Within DFT-r2SCAN, the (100) surface of Y5Mg4Al (P4/mmm) (ending in 5 Y over Mg4Al) is found to have a work function of 3.06 eV. Within DFT-r2SCAN, hexagonal BaAg5 (0001) (P6/mmm) (BaAg2 termination above 3 Ag) is found to have a work function of 2.92 eV. Within DFT-r2SCAN, hexagonal SnNbS2 (10-10) (P63/mmc) (Nb termination above Sn2S4) is found to have a work function of 4.07 eV. Within DFT-r2SCAN, monoclinic La2YB10O19 (001) (C2) (O termination above LaBO2) is found to have a work function of 2.66 eV. Within DFT-r2SCAN, the (100) surface of W3Fe3N (Fd-3m) (ending in 2 Fe over W) is found to have a work function of 4.64 eV. The (40-1) surface of Bi3S4 (C2/m) (ending in S over Bi) was studied in r2SCAN+rVV10, where its work function equals 4.41 eV. rhombohedral NiRhF6 (0001) (R-3) (3 F termination above Rh) was studied in DFT-r2SCAN, where its work function equals 8.93 eV. Within DFT-r2SCAN, rhombohedral copper chromium diselenide (10-14) (R3m) (a half-occupied layer of Cu termination above Se) is found to have a work function of 5.13 eV. Within DFT-r2SCAN, orthorhombic VRh2Zn (011) (Pmmm) (2 Rh termination above VZn) is found to have a work function of 4.61 eV. Within DFT-r2SCAN, tetragonal MgZr3N4 (101) (I4/mmm) (MgN termination above ZrN) is found to have a work function of 2.38 eV. tetragonal YNb2Al4 (110) (I4/mmm) (YAl2 termination above Al) was studied in DFT-r2SCAN, where its work function equals 4.08 eV. orthorhombic ZrMoN2 (100) (Pnma) (Zr termination above N, N and Mo) was studied in DFT-r2SCAN, where its work function equals 3.59 eV. Within DFT-r2SCAN, monoclinic Sc4ZrO (001) (C2/c) (a half-occupied layer of Zr termination above Sc) is found to have a work function of 3.07 eV. Within DFT-r2SCAN, Heusler Co2FeGe (111) (Co termination above Fe) is found to have a work function of 4.25 eV. Within DFT-r2SCAN, orthorhombic Zr3GaO (001) (Cmcm) (Zr termination above O) is found to have a work function of 3.38 eV. Within DFT-r2SCAN, gamma2-Cr5Al8 (11-20) (Al termination above Cr2Al3) is found to have a work function of 4.37 eV.